DFT results

(101̄4) ZrNb₃(PO₄)₆ surface (R3), outermost layer Nb₂O₄, subsurface O, from the bulk band edges by hybrid DFT (HSE06) -> ionization energy 5.89 eV
Ag2ZnSiS4 (Pc), (011) surface, ending in half a plane of Ag over Ag and S, from the bulk band edges by DFT (r2SCAN) -> ionization energy 5.85 eV
Ca3CoIrO6 (R-3c), (01-12) surface, ending in O over Ca, from the bulk band edges by hybrid DFT (HSE06) -> ionization energy 5.66 eV
(010) Bi₃TaO₇ surface (C222₁), outermost layer O (out of 4 O), subsurface 2 Bi, 3 O (out of 4 O) and 2 O, from the bulk band edges by DFT (r2SCAN) -> ionization energy 5.09 eV
(011̄2) BaCa₂V₂O₈ surface (R3̄), outermost layer O, subsurface Ca, O and V, from the bulk band edges by hybrid DFT (HSE06) -> ionization energy 7.40 eV
(110) TlSnPS₄ surface (Pna2₁), outermost layer Tl, subsurface S, from the bulk band edges by r2SCAN+rVV10 -> ionization energy 5.12 eV
(11̄0) C₂₀H₂₆O₁₆Zn₂ surface (P1̄), outermost layer CH₂O (out of CH₃O₂), subsurface C₂H₂, from the bulk band edges by hybrid DFT (HSE06) -> ionization energy 6.55 eV
Fe10O11 (P-1), (001) surface, ending in O over Fe, O, Fe, O, Fe and O, from the bulk band edges by r2SCAN+U -> ionization energy 4.41 eV
In2O3 (Pbca), (001) surface, ending in O over In and O, from the bulk band edges by hybrid DFT (HSE06) -> ionization energy 7.12 eV; vs experiment: In2O3 (Ia-3): ionisation energy = 8.15 eV
(010) C₁₂H₁₂CdI₂N₆ surface (P1̄), outermost layer H, subsurface C and NH₂, from the bulk band edges by r2SCAN+rVV10 -> ionization energy 5.16 eV
(011̄8) MgZnTe₂ surface (R3m), outermost layer MgZnTe₂, subsurface MgZnTe₂, from the bulk band edges by r2SCAN+rVV10 -> ionization energy 5.73 eV
(101̄0) BaZnMnF₆ surface (P312), outermost layer a half layer of BaF₂, subsurface Zn, from the bulk band edges by hybrid DFT (HSE06) -> ionization energy 6.63 eV
PbSnS3 (Pnma), (001) surface, ending in S over Pb, from the bulk band edges by hybrid DFT (HSE06) -> ionization energy 5.81 eV
(100) Fe(SeO₃)F surface (P2₁/c), outermost layer O, subsurface Se, from the bulk band edges by r2SCAN+U -> ionization energy 8.36 eV
(010) nickel ultraphosphate surface (P2₁/c), outermost layer O, subsurface O and O, from the bulk band edges by r2SCAN+U -> ionization energy 9.00 eV
(011) K₃Zr(SO₄)F₅·H₂O surface (P2₁/c), outermost layer H, subsurface K₂F₂ (out of K₂O₂F₃), F (out of FH), O, a half layer of Zr₂H₂, F, K, H (out of FH), O₂F (out of K₂O₂F₃), FH and O, from the bulk band edges by hybrid DFT (HSE06) -> ionization energy 7.10 eV